Compound	Space group	System	Method	Result
trigonal sodium lithium palladium fluoride NaLiPdF6	P312, No. 149	-	DFT-PBEsol	elastic stiffness coefficient c33 38.76 GPa; elastic stiffness coefficient c44 17.00 GPa; Poisson's ratio from the Hill-averaged bulk and shear moduli 0.280; longitudinal acoustic velocity (polycrystalline average) 3.884 km/s; S-wave velocity of the polycrystalline material 2.147 km/s; Debye temperature ΘD from the average sound velocity 304.7 K
tetragonal Sc2PSe	P4/mmm, No. 123	at the lattice parameters of Sc2AsSe	mBEEF	average DOS within approximately ±0.2 eV of the Fermi level 0.408 states/eV per atom; Fermi velocity averaged over the Fermi surface 6.115 10⁵ m/s
orthorhombic gallium aluminum indium phosphide Ga2Al2In3P7	Imm2, No. 44	-	PET-OMat-S (machine-learned potential)	volume per atom 23 Å³/atom
monoclinic HfCaSi2O7	C2, No. 5	-	DFT-r2SCAN	static relative permittivity 11
cubic Nb-Rh-Au compound Nb6RhAu	Pm-3, No. 200	-	DFT-PBEsol	room-temperature resistivity 110 uOhm cm
Zr3RhGa5	P-62m	-	DFT-PBEsol	room-temperature resistivity 47 uOhm cm
trigonal rubidium mercury scandium fluoride RbHgScF6	P312, No. 149	uniaxial ε_[11-20] = +2.4%, ε⊥ = 0	DFT-r2SCAN	frequency of the lowest Γ-point optical mode (negative values denote imaginary frequencies) 50.71 cm⁻¹; average high-frequency dielectric constant 2.127; static refractive index n(0) averaged over directions 1.458
orthorhombic W-Ru-Pt-Pd compound WRuPtPd	Pmmm, No. 47	-	PET-MAD-S 1.6 (machine-learned potential)	compression modulus 261 GPa
orthorhombic aluminum gallium nitride AlGa3N4	Amm2, No. 38	-	RPA@r2SCAN	mixing energy relative to GaN and AlN in the P42/mnm structure 4.563 meV atom⁻¹
orthorhombic calcium zinc oxide CaZn5O6	C222, No. 21	-	DFT-HSE06	calculated smallest valence-to-conduction band gap at the same k-point 2.895 eV
rhombohedral Hg2Be2Se3Te	R3m, No. 160	-	DFT-r2SCAN	formation energy from the elements -0.4 eV per atom
KLiCdO2	P3m1	-	TM	formation energy from the elements -1.4 eV per atom